First-principles data

HSE06 ΔSCF on r²SCAN geometries run on 2H-molybdenum(IV) sulfide, O-for-S substitution (OS), 2H polytype, at the measured lattice, charge 0, atom: Mo with 1 O at 2.07 Å and 5 S at 2.39 to 2.41 Å, 2.1 Å from the defect (remark: such values missed their lab check, which had only other elements) finished: Mo 3d core-level shift (CLS) referenced to the ideal bulk crystal = 0.26 eV